Computed values

Compound	Space group	Case	Theory	Remark	Result
Al	Fm-3m	dilute As solute	DFT-r2SCAN	it replaces Al	E_sol relative to the pure solute element 0.65 eV; ΔH_soln (at solute saturation) 1.90 eV; solute-induced volume change 2.9 Å³ per solute atom; maximum binding energy between the solute and a neighbouring vacancy 0.24 eV
Mo₉Se₁₁	P6₃/m	dilute Ta dopant	DFT-r2SCAN	it replaces Mo; with a chemical potential of 0.0 eV for the replaced atom	E_sol relative to the pure solute element -0.53 eV
Mn₂Co₂Al₇	C2/m	dilute Y dopant	DFT-r2SCAN	it replaces Al; with a chemical potential of -0.24 eV for the replaced atom	E_sol relative to the pure solute element 1.09 eV
hexagonal tantalum diboride	-	dilute Ag dopant	DFT-r2SCAN	it replaces Ta; with a chemical potential of -1.32 eV for the replaced atom	E_sol relative to the pure solute element 2.60 eV
alpha′-FeCo	-	dilute Mg dopant	DFT-r2SCAN	it replaces Fe; with a chemical potential of -0.43 eV for the replaced atom	E_sol relative to the pure solute element 0.26 eV
Hf₃Te₂	I4/mmm	dilute Cu dopant	r2SCAN+rVV10	it replaces Hf; with a chemical potential of -0.29 eV for the replaced atom	E_sol relative to the pure solute element 1.22 eV
Ti₃B₄	Immm	dilute Cu dopant	DFT-r2SCAN	it replaces B; with a chemical potential of -1.59 eV for the replaced atom	E_sol relative to the pure solute element 1.95 eV
AlB2-type yttrium diboride	P6/mmm	dilute Cu dopant	DFT-r2SCAN	it replaces B; with a chemical potential of -0.94 eV for the replaced atom	E_sol relative to the pure solute element 1.15 eV
boron carbide (B₁₃C₂)	-	dilute Al dopant	DFT-r2SCAN	it replaces C; with a chemical potential of -0.69 eV for the replaced atom	E_sol relative to the pure solute element -0.74 eV
beta-divanadium nitride	-	dilute Sb dopant	DFT-r2SCAN	it replaces V; with a chemical potential of -0.57 eV for the replaced atom	E_sol relative to the pure solute element 4.55 eV
CoRu₃	P6̄m2	dilute Ge dopant	DFT-r2SCAN	it replaces Co; with a chemical potential of 0.0 eV for the replaced atom	E_sol relative to the pure solute element -0.54 eV
famatinite-type Cu₃AsSe₄	-	dilute Ge dopant	DFT-r2SCAN	it replaces As; with a chemical potential of -0.28 eV for the replaced atom	E_sol relative to the pure solute element -1.31 eV
CuAu-type NiPt	-	dilute Ge dopant	DFT-r2SCAN	it replaces Ni; with a chemical potential of -0.16 eV for the replaced atom	E_sol relative to the pure solute element -0.71 eV
B20 CoSi	P213	dilute Sc solute	DFT-r2SCAN	it replaces Si; with a chemical potential of -0.96 eV for the replaced atom	E_sol relative to the pure solute element 0.16 eV
alpha-Ti	P63/mmc	dilute Cu solute	DFT-r2SCAN	it replaces Ti	E_sol relative to the pure solute element 0.18 eV; ΔH_soln (at solute saturation) 0.53 eV; solute-induced volume change -6.5 Å³ per solute atom; maximum binding energy between the solute and a neighbouring vacancy 0.22 eV
FeAl₃Si₂	Pbcn	dilute Sb dopant	DFT-r2SCAN	it replaces Si; with a chemical potential of 0.0 eV for the replaced atom	E_sol relative to the pure solute element 0.91 eV